Simulation summary

[HSE] Sc3SbTe2 (Immm, orthorhombic): V/N = 25.2 Å³/atom
[HSE] Ni4Au (C2/m, monoclinic): V/N = 13.0 Å³/atom